a free-standing (011) film of 8 cation layers cut from monoclinic (P21/c) Hf0.5Zr0.5O2 (Hf and Zr in alternate planes, at +3% biaxial strain, bare) was studied in r2SCAN+rVV10 (remark: not checked against measurements), where its out-of-plane distance between metal-ion layers 7 and 8, numbered from the termination with the higher vacuum level equals 1.139 Å.

a vacuum-separated HfO2 (110) slab containing 8 cation planes and constructed from the non-centrosymmetric orthorhombic structure (space group Pca2_1) (polar axis ∥ c, 3 O_ads (peroxide)/36 Å² on each face) was studied in r2SCAN+rVV10 (remark: not checked against measurements), where its out-of-plane distance between metal-ion layers 7 and 8, numbered from the termination with the higher vacuum level equals 1.567 Å.

Within r2SCAN+rVV10, a vacuum-separated ZrO2 (101) slab containing 8 cation planes and constructed from the non-centrosymmetric orthorhombic structure (space group Pca2_1) (clean slab at -1.5% equibiaxial strain, polar axis along [001], surfaces named for the initial (as-cut) polarization direction) (remark: not checked against measurements; the film left that phase as it relaxed, and what it became depends on the search) is found to have an interplanar spacing of cation planes 7 and 8, indexed from the surface the polarization points toward of 1.581 Å.